When AsP [P3m1] (bands: hse06, direction: fastest, kelvin: 300, field: 100, length: 50) is calculated with ensemble Monte Carlo (on r2SCAN's valleys corrected by HSE06) (remark: with couplings borrowed from higher states), the electron drift mobility in the field direction from Monte Carlo simulation is 790 cm²/Vs.
We ran ensemble Monte Carlo (on r2SCAN's valleys corrected by HSE06) on Li5MgZnAs3 [P3m1] (bands: hse06, direction: fastest, kelvin: 300, field: 100, length: 50) and found that its electron drift mobility in the field direction from Monte Carlo simulation is 910 cm²/Vs.
We ran ensemble Monte Carlo (on r2SCAN's valleys corrected by HSE06, with an input set by hand) on germanium(IV) sulfide [Cmc21] (bands: hse06, direction: fastest, kelvin: 300, field: 100, length: 50, deformation: 1.41) (remark: with an input chosen by hand, with couplings borrowed from higher states) and found that its electron drift mobility in the field direction from Monte Carlo simulation is 210 cm²/Vs.
We ran ensemble Monte Carlo (on r2SCAN's valleys corrected by HSE06) on Ga2Se5 [Pnn2] (bands: hse06, direction: fastest, kelvin: 300, field: 100, length: 50) and found that its electron drift mobility in the field direction from Monte Carlo simulation is 84 cm²/Vs.